Simulation summary

Calculations on the gas-phase reaction Mo(MeCp)(CO)(NO) + cyclo[NHSiH2NHSiH2] → MoH(cyclo[NSiH2NHSiH2])(MeCp)(CO)(NO) (second reactant: a molecular model of a silazane ring of two Si; surface modeled: silicon nitride) with transition-state theory with Eckart tunneling on r2SCAN-D4//ωB97X-D3(BJ) (remark: not checked against measurements; a structure keeps a stray imaginary mode; overstated, as the saddle lies below the reactants; the pair may be trapped as a complex) yield a common logarithm of the high-pressure limiting rate coefficient in cm³ molecule⁻¹ s⁻¹ at 100 °C of -10.0, a common logarithm of the high-pressure limiting rate coefficient in cm³ molecule⁻¹ s⁻¹ at 200 °C of -11.0, a common logarithm of the high-pressure limiting rate coefficient in cm³ molecule⁻¹ s⁻¹ at 300 °C of -11.7 and a common logarithm of the high-pressure limiting rate coefficient in cm³ molecule⁻¹ s⁻¹ at 400 °C of -12.2. With transition-state theory with Eckart tunneling on CCSD(T)//ωB97X-D3(BJ), we obtain for the abstraction MoCl4(g) + CH3(g) → MoCl3(g) + CH3Cl(g) (remark: not checked against measurements; its basis overbinds saddles with such heavy atoms, so the barrier is probably too low) a common logarithm of the high-pressure limiting rate coefficient in cm³ molecule⁻¹ s⁻¹ at 100 °C of -18.2, a common logarithm of the high-pressure limiting rate coefficient in cm³ molecule⁻¹ s⁻¹ at 200 °C of -16.9, a common logarithm of the high-pressure limiting rate coefficient in cm³ molecule⁻¹ s⁻¹ at 300 °C of -16.1 and a common logarithm of the high-pressure limiting rate coefficient in cm³ molecule⁻¹ s⁻¹ at 400 °C of -15.5. Calculations on the addition reaction MoO2I2 + CH3OH → MoO(CH3O)(OH)I2 in the gas phase with transition-state theory with Eckart tunneling on PBE0-D3(BJ)//ωB97X-D3(BJ) (remark: not checked against measurements; may be far slower at low pressure) yield a common logarithm of the high-pressure limiting rate coefficient in cm³ molecule⁻¹ s⁻¹ at 100 °C of -22.9, a common logarithm of the high-pressure limiting rate coefficient in cm³ molecule⁻¹ s⁻¹ at 200 °C of -21.2, a common logarithm of the high-pressure limiting rate coefficient in cm³ molecule⁻¹ s⁻¹ at 300 °C of -20.1 and a common logarithm of the high-pressure limiting rate coefficient in cm³ molecule⁻¹ s⁻¹ at 400 °C of -19.2. Calculations on the gas-phase silylation reaction Rh(CH2CHCH2)3 + SiHCl3 → Rh(CH2CHCH2)2(SiCl3) + CH3CHCH2 with transition-state theory with Eckart tunneling on PBE0-D3(BJ)//ωB97X-D3(BJ) (remark: not checked against measurements) yield a common logarithm of the high-pressure limiting rate coefficient in cm³ molecule⁻¹ s⁻¹ at 100 °C of -17.7, a common logarithm of the high-pressure limiting rate coefficient in cm³ molecule⁻¹ s⁻¹ at 200 °C of -17.2, a common logarithm of the high-pressure limiting rate coefficient in cm³ molecule⁻¹ s⁻¹ at 300 °C of -16.9 and a common logarithm of the high-pressure limiting rate coefficient in cm³ molecule⁻¹ s⁻¹ at 400 °C of -16.6. With transition-state theory with Eckart tunneling on PW6B95-D3(BJ)//ωB97X-D3(BJ), we obtain for the addition reaction OsO4 + SiH4 → OsO2(SiH3O)(OH) in the gas phase (remark: not checked against measurements; may be far slower at low pressure) a common logarithm of the high-pressure limiting rate coefficient in cm³ molecule⁻¹ s⁻¹ at 100 °C of -21.5, a common logarithm of the high-pressure limiting rate coefficient in cm³ molecule⁻¹ s⁻¹ at 200 °C of -19.5, a common logarithm of the high-pressure limiting rate coefficient in cm³ molecule⁻¹ s⁻¹ at 300 °C of -18.2 and a common logarithm of the high-pressure limiting rate coefficient in cm³ molecule⁻¹ s⁻¹ at 400 °C of -17.3. Calculations on the gas-phase protolysis Cu(acac)2 + HCl → Cu(acac)Cl + Hacac (Hacac: acetylacetone (enol), acac: acetylacetonate) with transition-state theory with Eckart tunneling on PW6B95-D3(BJ)//ωB97X-D3(BJ) (remark: the same calculation in ωB97M-V missed its lab check on rates) yield a common logarithm of the high-pressure limiting rate coefficient in cm³ molecule⁻¹ s⁻¹ at 100 °C of -17.2, a common logarithm of the high-pressure limiting rate coefficient in cm³ molecule⁻¹ s⁻¹ at 200 °C of -16.3, a common logarithm of the high-pressure limiting rate coefficient in cm³ molecule⁻¹ s⁻¹ at 300 °C of -15.7 and a common logarithm of the high-pressure limiting rate coefficient in cm³ molecule⁻¹ s⁻¹ at 400 °C of -15.2. With transition-state theory with Eckart tunneling on CCSD(T)//ωB97X-D3(BJ), we obtain for the gas-phase oxygen transfer RhCp + N2O → RhOCp + N2 (remark: the same calculation in ωB97M-V missed its lab check on rates; needs a change of spin, so may be far slower; overstated, as the saddle lies below the reactants; its basis overbinds saddles with such heavy atoms, so the barrier is probably too low) a base-10 logarithm of the bimolecular rate constant in cm³ molecule⁻¹ s⁻¹ for the triplet path at 100 °C in the high-pressure limit of -9.4, a base-10 logarithm of the bimolecular rate constant in cm³ molecule⁻¹ s⁻¹ for the triplet path at 200 °C in the high-pressure limit of -9.4, a base-10 logarithm of the bimolecular rate constant in cm³ molecule⁻¹ s⁻¹ for the triplet path at 300 °C in the high-pressure limit of -9.4 and a base-10 logarithm of the bimolecular rate constant in cm³ molecule⁻¹ s⁻¹ for the triplet path at 400 °C in the high-pressure limit of -9.4. With transition-state theory with Eckart tunneling on PW6B95-D3(BJ)//ωB97X-D3(BJ), we obtain for the gas-phase abstraction HfF4 + SiH3 → HfF3 + SiH3F (remark: not checked against measurements; strong spin-orbit coupling is left out) a common logarithm of the high-pressure limiting rate coefficient in cm³ molecule⁻¹ s⁻¹ at 100 °C of -17.7, a common logarithm of the high-pressure limiting rate coefficient in cm³ molecule⁻¹ s⁻¹ at 200 °C of -16.6, a common logarithm of the high-pressure limiting rate coefficient in cm³ molecule⁻¹ s⁻¹ at 300 °C of -15.9 and a common logarithm of the high-pressure limiting rate coefficient in cm³ molecule⁻¹ s⁻¹ at 400 °C of -15.3.